Computed values

According to r²SCAN, Cu on Ge's site in zinc-blende GeSi (space group F-43m) (ordered model, charge -1) (remark: rough, as its electronic state depends on the k-points) has a nearest-neighbor Cu–Si distance of 2.26 Å, a d(Cu–Si) for the 2nd–3rd nearest Si atoms of 2.27 Å and a 4th shortest Cu–Si interatomic distance of 2.29 Å.